r2SCAN gives Ba2Au3Ga4Bi (space group P-4m2) a N(E$_{F}$) including spin-orbit coupling of 0.36 per eV per atom.

r2SCAN gives SrAu$_{2}$Zn$_{9}$ (space group I4$_{1}$/amd) a N(E$_{F}$) including spin-orbit coupling of 0.30 per eV per atom.